Computed values

We ran DFT-HSE06 on Ca2SnI3 (space group P-3m1) and found that its theoretical bandgap energy is 1.10 eV.
We ran DFT-r2SCAN on Ba2ZnZrS5 (space group Cmc21) and found that its volume per atom is 25.2 Å³/atom.
When TiTa3N4 (space group Pm-3m) is calculated with PBEsol+DMFT at 600 K, paramagnetic, the correlation-induced mass enhancement calculated with DMFT is 1.07, the γ_DMFT per f.u. is 8.6 mJ/(mol K²), the largest unscreened (instantaneous) local moment along one axis within DMFT is 1.46 μ_B, the maximum persistent local magnetic moment along one axis in the paramagnetic state (DMFT) is 0.11 μ_B and the DMFT bandgap Eg in the PM phase is 0.0 eV.
We ran r2SCAN+rVV10 on Cr3BS6 (space group R-3) and found that its heat of formation is -0.89 eV atom⁻¹.